Computed values

crystal; symmetry; method; remark; extinction coefficient at 589 nm
Na2AgAsS4; #31; hybrid DFT (HSE06); doubtful; 0.000